Simulation summary

When Mg₂Au₅Ga (space group #139) is calculated with r²SCAN, the interband ε2 at 0.5 eV is 76, the interband ε2 at 0.75 eV is 60, the interband ε2 at 1 eV is 55, the interband ε2 at 1.25 eV is 40, the interband ε2 at 1.5 eV is 22 and the interband ε2 at 2 eV is 11.